Simulation summary

MACE-MPA-0 (machine-learned potential) gives ordered Mg0.25Cd0.25Zn0.5O (I-4m2) a G_Hill of 60.06 GPa, a Young's modulus E in the Hill approximation of 158.7 GPa, a C11 of 202.3 GPa, a C12 of 106.5 GPa, a C13 of 122.7 GPa and a C33 of 233.5 GPa. WC gives Na2SrOsO6 (Fm-3m) a calculated minimum direct band gap of 0.808 eV. HSE06 hybrid DFT gives Sc2O2S (P-3m1) a calculated VBM–CBM gap of 3.25 eV. r²SCAN+D4 predicts that ordered Cs0.5Na0.5I (P4/nmm) has an average electron effective mass of 0.34 mₑ. RPA@PBEsol predicts that MnSF (P3m1) (remark: not the ground state; doubtful: it includes the strain energy of another functional's geometry) has a heat of formation of -1.45 eV per atom. DFT (PBEsol) gives Sr2NF (R-3m) a C33 of 88.79 GPa, a C44 of 29.51 GPa, a ν (Hill average) of 0.250, a speed of sound (longitudinal, polycrystalline) of 4.819 km s⁻¹, a polycrystalline transverse sound velocity of 2.783 km s⁻¹ and a θ_D^el of 348.2 K. DFT (PBEsol) gives Co4Ni (I4/m) a volume of 10.4 Å³ per atom. r2SCAN meta-GGA predicts that RbSiH3 (P21/m) has an average electron effective mass of 0.70 mₑ. DFT (PBEsol) gives Li3GaI4 (I4/mmm) a volume of 28.0 Å³ per atom. SevenNet-l3i5 (machine-learned potential) gives ordered Al1.5Ga0.5CO (Fmm2) a G_Hill of 72.39 GPa, a Young's modulus E in the Hill approximation of 188.9 GPa, a highest Γ-point phonon frequency of the simulation cell of 785.2 cm^-1, a ΔH_mix relative to Al2CO (P-4m2) and Ga2CO (P-4m2) of -20.36 meV per atom, a ν (Hill average) of 0.305 and a speed of sound (longitudinal, polycrystalline) of 8.404 km s⁻¹. HISS predicts that Al2B3N4P (Imm2) has a calculated minimum direct band gap of 2.571 eV. PET-OMat-S (machine-learned potential) gives HfAg2In (P2/m) a G_Hill of 23.66 GPa, a Young's modulus E in the Hill approximation of 64.83 GPa, a ν (Hill average) of 0.370, a speed of sound (longitudinal, polycrystalline) of 3.324 km s⁻¹, a polycrystalline transverse sound velocity of 1.510 km s⁻¹ and a θ_D^el of 185.6 K.